Computed values

## hydroxylated monoclinic HfO2(001), with 7.6 bridging OH per nm², Cl atom (in Cl2HHfO; bonded to Hf; one of 2 alike) of the adsorbed product of the step O-HfCl3* + H2O → O-HfCl2(OH)* + HCl (earlier: HfCl4 binds at O-H and loses Cl as HCl), coverage 0.95 per nm²
HSE06 ΔSCF on r²SCAN+rVV10 geometries results
remark: its lab check passed, but had no case like this; the product may have lower forms
core-level Cl 2p3/2 binding energy (from the vacuum level of the adsorbate-free surface, calibrated to one measured line): 203.42 eV